Simulation summary

According to r2SCAN, Mo₂WN (space group Pmma) has a net magnetic moment of 0.0 μB per atom.
At the r2SCAN level, a (102)-oriented surface of BeSiP₂ (space group I-42d) shows a surface energy of 1.3 J/m².
At the HSE06 level, Mn₂Be₂Zn₂Ba₂As₂Te₅ (space group I-4m2) shows a calculated band gap of 1.3 eV.
According to r2SCAN, the (010) surface of Mn5ZnN2 (space group Cmmm) has a surface energy of 1.1 J/m².
According to r2SCAN+rVV10, the (111) surface of Lu3RhO6 (space group Ia-3) has an ionization potential of 4.6 eV.
At the r2SCAN+DMFT at 600 K with a fixed double counting, paramagnetic level, 2H-vanadium(IV) sulfide (double counting: fixed, bands: r2scan, kelvin: 600) shows a paramagnet's gap by DMFT of 0.0 eV, a mass enhancement by DMFT of 1.47, an electronic heat capacity coefficient γ by DMFT, per formula unit of 10.8 mJ/(mol K²), a paramagnet's largest lasting local moment along one axis by DMFT of 0.44 μB and a largest instantaneous local moment along one axis by DMFT of 1.78 μB.
According to r2SCAN, Ti₂SrH₆ (space group P2₁/m) has a volume of 11 Å³ per atom.
According to r2SCAN, ZrNbAl (space group P63/mmc) has a net magnetic moment of 0.0 μB per atom.